1. C₁₆H₁₀AgClN₂O₄ (#7): r²SCAN+rVV10 number of electrons in occupied 2p states per N atom 3.5, N 2p-band center vs. VBM (occupied states) -5.02 eV, number of electrons in occupied 1s states per H atom 0.7, H 1s-band center vs. VBM (occupied states) -5.78 eV, number of electrons in occupied 3p states per Cl atom 1.4, Cl 3p-band center vs. VBM (occupied states) -8.21 eV
2. C1 Cl2 N2 Pb1 Sr1 (#8): DFT (r2SCAN) number of electrons in occupied 2p states per N atom 4.0, N 2p-band center vs. VBM (occupied states) -3.23 eV, number of electrons in occupied 3p states per Cl atom 5.7, Cl 3p-band center vs. VBM (occupied states) -2.54 eV